Calculated properties

According to G0W0 from r2SCAN, with spin-orbit coupling where it matters, at 300 K, Bi1 Ca3 I3 (space group Pm-3m, no. 221) has a DOS mass of holes mdh from G0W0 quasiparticle bands of 0.58 m_0.
According to G0W0 from r2SCAN, with spin-orbit coupling where it matters, at 300 K, ordered Ga0.25Al0.75As (space group P-43m, no. 215) has a DOS mass of holes mdh from G0W0 quasiparticle bands of 0.85 m_0.
According to G0W0 from r2SCAN, with spin-orbit coupling where it matters, at 300 K, Ac1 Ga1 O3 (space group Pm-3m, no. 221) has a DOS mass of holes mdh from G0W0 quasiparticle bands of 5.78 m_0.
According to G0W0 from r2SCAN, with spin-orbit coupling where it matters, at 300 K, MgTiN2 (space group R-3m) has a DOS mass of holes mdh from G0W0 quasiparticle bands of 0.82 m_0.